Computed values

Task: estimate the r2SCAN-D4//ωB97X-D3(BJ) result for gaseous AcOH (name: acetic acid).
Answer: adiabatic ionization energy 10.22 eV

Q: What does r2SCAN give for Mg/Ti co-doped rocksalt AlN with 25% Mg and 25% Ti on the cation sites (fully relaxed Al24Mg12Ti12N48 supercell, one special quasi-random structure) (remark: the same calculation in HSE06 missed its lab check)?
A: The computed band gap (counting any defect levels) is 1.10 eV.

Q: What does r2SCAN give for an O atom (bonded to 4 In; 3.94 Å from the defect) at an O vacancy holding one H (charge +1; as H on metal; the missing O was bonded to 2 In and 2 Zn; nearest metals In at 2.1 Å, Zn at 2.2 Å, Zn at 2.6 Å, In at 2.6 Å and Zn at 3.3 Å) in amorphous ternary oxide containing indium and zinc in a mole ratio of 2 to 1 (remark: not checked against measurements; a learned potential made the glass; without the cell's charged background, about 0.2 eV higher per unit of positive charge; with the core hole its sign may differ)?
A: The initial-state O 1s core-level binding energy shift relative to the O average in the defect-free film is 0.21 eV and the defect-induced initial-state shift in the O 1s binding energy of the same atom is 0.10 eV.

Task: estimate the ωB97M-V//PBE0-D3(BJ) result for the gas-phase reaction SiH2(NHtBu)2 + NH3 → SiH2(NH2)(NHtBu) + tBuNH2 (remark: not checked against measurements).
Answer: 298 K reaction enthalpy 3.5 kJ/mol, ΔG_r at 298 K and 1 bar -7 kJ/mol, ΔG_r at 500 K and 1 bar -17 kJ/mol and ΔG_r at 700 K and 1 bar -27 kJ/mol

Task: estimate the RPBE//rev-vdW-DF2 result for the reaction Mo(PhEt)2* → Mo(cyclo[C(CHCH3)CHCHCHCHCH])(PhEt)* + H* on Mo(110) precovered with 4.6 H per nm² (1.75 nm² cell, PhEt: ethylbenzene).
Answer: change in transition-state energy from the clean surface, with both energies relative to the gas 0.14 eV

Task: estimate the ωB97M-V//ωB97X-D3(BJ) result for gaseous Ru(CO)3(CNMe) (name: tricarbonyl(methyl isocyanide)ruthenium) (remark: not checked against measurements).
Answer: vertical ionisation energy (VIE) 7.37 eV, electron affinity at the fixed neutral geometry 0.68 eV, adiabatic electron affinity (EA_a) 1.10 eV and vertical photodetachment energy of the anion 1.95 eV

Q: What does r2SCAN+rVV10 give for ZrCl4 adsorbate on 4H-SiC(0001) with a complete Si–H termination layer (molecular adsorption, coverage 1.02 nm⁻²)?
A: The surface distortion energy is 0.00 eV, the adsorbate deformation energy is 0.00 eV, the interaction energy of the strained adsorbate and surface in the distortion/interaction analysis is -0.32 eV, the nonlocal dispersion component of E_ads is -0.27 eV, the ΔZPVE upon adsorption is 0.01 eV and the top harmonic vibrational wavenumber of the adsorbate is 426 1/cm.

Q: What does r2SCAN give for oxygen vacancy occupied by one hydrogen atom in low-density amorphous InGaZnO4 (ρ = 4.75 g/cm³) (charge +1, with H bonded to Zn at 1.78 Å, In at 1.97 Å, Zn at 1.97 Å, and 2.72 Å from the nearest O) (remark: a learned potential made the glass; this method's wavenumbers just missed their lab check)?
A: The maximum harmonic vibrational wavenumber of H is 1266 1/cm and the Bader charge of the hydrogen atom is -0.47 e.

Q: What does HSE06 on r2SCAN+rVV10 geometries give for wurtzite AlN with Ca on 16.7% of the cation sites and Ti on 16.7% of the cation sites ((0001) film at +1% biaxial strain, one quasi-random Al32Ca8Ti8N48 cell) (remark: this method missed its lab check)?
A: The computed band gap (counting any defect levels) is 2.49 eV.

Q: What does PBEsol on r2SCAN geometries give for the (110) APB in AlSb in F-43m (translated along the interface relative to the ideal geometry) (remark: not checked against measurements)?
A: The fault energy per unit area is 394 mJ/m².

Q: What does r2SCAN+rVV10 give for initially bare RuAl(110), after adsorbing 1.0 S per nm² (1.00 nm² cell) (remark: r2SCAN+rVV10's magnetism here may be an artefact)?
A: The ⟨q_Bader⟩ before modification, surface Al sites taking up 1 added S is 1.72 e, the mean QTAIM (Bader) atomic charge of surface Al in the modified surface, 1 added S attached is 1.99 e, the mean d(Al–Ru) of intact back bonds, pre-modification, surface Al receiving 1 added S is 2.574 angstrom and the ⟨d(Al–Ru)⟩ of the intact back bonds after modification for surface Al bonded to 1 of the added S atoms is 2.595 angstrom.

Q: What does r2SCAN give for Si3N4 in P63/m (beta-Si3N4 lattice, stretched by the same strain along two orthogonal axes in (11-20), thickness free to change)?
A: The out-of-plane strain at 0.8% biaxial strain is -0.6 %, the out-of-plane strain at 2% biaxial strain is -1.4 %, the out-of-plane strain at 4% biaxial strain is -2.8 %, the out-of-plane strain at 6% biaxial strain is -4.2 %, the out-of-plane strain at 8% biaxial strain is -5.6 % and the out-of-plane strain at 10% biaxial strain is -7.0 %.

Q: What does HSE06 give for interstitial Zr in monoclinic ZrO2 (minimum-energy configuration at every charge state) (remark: not checked against measurements)?
A: The defect relaxation volume in charge state +2 at E_F = E_VBM is 16.0 Å^3, the Ω_rel for q = +2 with E_F at the conduction-band minimum is 14.9 Å^3, the dΔE_f/dε for (001) in-plane biaxial strain (positive in tension), q = +2, ε_F = 0 at the VBM is -149 meV/% and the slope of defect formation energy vs. tensile strain, uniaxial stress along [100], charge +2, Fermi level at the valence band edge is -15 meV/%.

Task: estimate the ωB97M-V//ωB97X-D3(BJ) result for the gas-phase dissociative ionization e⁻ + As(SH) → As⁺ + SH + 2 e⁻ (remark: not checked against measurements; an atom's spin-orbit lowering may be too small).
Answer: thermochemical threshold at 0 K 12.11 eV

Task: estimate the rev-vdW-DF2 result for the band of the bend of GeH bonded to three Ge (8 modes per cell) on Ge(100)-(2×1), with one OH and one H on each dimer, and every OH on the same side of the row (1.3 nm² cell) (remark: not checked against measurements).
Answer: out-of-plane IR intensity per cell 3.5 km/mol

Q: What does r2SCAN with spin–orbit coupling + Boltzmann transport with a constant mean free path give for Sc3RhC4 in C2/m (r2SCAN structure, axes c < a < b) (remark: not checked against measurements)?
A: The transverse orbital magnetoresistance ratio averaged over three axes for field times mean free path of 100 T nm is 3.6 %, the transverse orbital magnetoresistance ratio averaged over three axes for field times mean free path of 1000 T nm is 73 %, the longitudinal orbital MR ratio [ρ(B) − ρ(0)]/ρ(0) at Bℓ = 100 T nm, three-axis mean is 1.4 % and the longitudinal orbital MR ratio [ρ(B) − ρ(0)]/ρ(0) at Bℓ = 1000 T nm, three-axis mean is 18 %.

Q: What does r2SCAN-D4//ωB97X-D3(BJ) give for the gas-phase dissociative ionization e⁻ + ZnMe(SiMe3) → ZnMe + SiMe3⁺ + 2 e⁻ (remark: not checked against measurements)?
A: The thermochemical threshold at 0 K is 9.02 eV.

Task: estimate the LAK + Boltzmann transport with a constant mean free path result for SrNiSn3 in I4mm (at the r2SCAN equilibrium geometry) (remark: not checked against measurements).
Answer: transverse orbital magnetoresistance ratio averaged over three axes for field times mean free path of 100 T nm 2.1 %, transverse orbital magnetoresistance ratio averaged over three axes for field times mean free path of 1000 T nm 45 %, longitudinal orbital MR ratio [ρ(B) − ρ(0)]/ρ(0) at Bℓ = 100 T nm, three-axis mean 1.4 % and longitudinal orbital MR ratio [ρ(B) − ρ(0)]/ρ(0) at Bℓ = 1000 T nm, three-axis mean 21 %

Q: What does CCSD(T)//PBE0-D3(BJ) give for the gas-phase reaction CH2F2 → CH2F + F?
A: The bond dissociation enthalpy, ΔH_298 is 494.5 kJ/mol.

Q: What does PBEsol give for ZrO2 with tantalum on 12.5% of its cation sites and charge-compensating vacancies on 3.12% of its cation sites, in the polar orthorhombic Pca2_1 phase (zero external stress, single Zr27Ta4O64 SQS cell, concerted ferroelectric switching by O migration across the cation layers via Pbcm) (remark: not checked against measurements)?
A: The switching barrier E_b is 128.1 meV per formula unit, the energy difference between the reversed and initial states at fixed dopant positions is 2.7 meV per formula unit and the spontaneous polarization P_s (half the switched charge along c) is 66.2 μC/cm2.

Task: estimate the LDA result for Sn-doped polar orthorhombic (Pca2_1) ZrO2 with Sn on 6.25% of the cation sites and uncompensated vacancies on 1.56% of the O sites (zero external stress, single Zr30Sn2O63 SQS cell, concerted ferroelectric switching by O migration across the cation layers via Pbcm) (remark: not checked against measurements).
Answer: switching barrier E_b 121.6 meV per formula unit, energy difference between the reversed and initial states at fixed dopant positions 0.3 meV per formula unit and spontaneous polarization P_s (half the switched charge along c) 66.3 μC/cm2

Task: estimate the PBEsol on HSE06 geometries result for Sb on Si's site next to interstitial C in diamond cubic Si in Fd-3m (charge +2, spin 1/2, about Cs symmetry, nucleus: Si with 1 C at 1.77 Å and 2 Si at 2.29 Å, 1.77 Å from the atom with the most spin) (remark: another electronic state than HSE06's; the isotropic part lacks core polarization).
Answer: ²⁹Si isotropic hyperfine coupling constant 5.69 MHz and ²⁹Si anisotropic HFCC A_aniso (A∥ = A_iso + 2A_aniso) -0.12 MHz

Task: estimate the optB88-vdW//rev-vdW-DF2 result for the AlH2(acac) adsorbate on Ru(0001) (acac: acetylacetonate) (remark: the same calculation in rev-vdW-DF2 missed its lab check).
Answer: adsorption energy E_ads (negative = bound) -3.33 eV and E_f (vs. Al(s), CH4(g), H2O(g), H2(g)) 0.56 eV

Task: estimate the r2SCAN-D4//ωB97X-D3(BJ) result for I⁻ formation from gaseous TaCl3I by electron-induced ion-pair dissociation, leaving TaCl3⁺ (remark: not checked against measurements).
Answer: thermochemical threshold at 0 K 7.48 eV